Computed values

crystal & system & functional & remark & result \\
\hline
the gas-phase dissociative electron attachment e⁻ + Mn(CO)3 → Mn(CO)2⁻ + CO & - & B2GP-PLYP-D3(BJ)//ωB97X-D3(BJ) & not checked against measurements; spin-contaminated; a ground state's spin is unsure & thermochemical threshold energy at 0 K 0.44 eV \\
AlN & aluminum monovacancy next to a beryllium substitutional on aluminum, in the lowest-energy configuration along its migration path & HSE06 & the pair may not be bound; a rival form or path lies close; not checked against measurements & relaxation volume (charge -4, Fermi level at the valence band top) 4.7 Å³; relaxation volume (charge -4, Fermi level at the conduction band bottom) -23.3 Å³ \\